Computed values

ion-pair process e⁻ + Zn(SiCl₃)Cl → [ZnCl]⁻ + [SiCl₃]⁺ + e⁻ (gas phase) | ωB97M-V//ωB97X-D3(BJ) (remark: not checked against measurements) | minimum energy thermochemically required for the reaction at 0 K 8.71 eV
tantalum metal in P4₂/mnm, No. 136, Si impurity | DFT-r2SCAN (remark: this method missed its lab check) | Q_int (equilibrium, from the most stable site) 3.72 eV